First-principles data

According to LDA, an ultrathin sheet of Al2Ga2TeSeS2 has an E_mix (reference: Ga4TeSeS2 and Al4TeSeS2 sheets of the same type) of -22.76 meV per atom.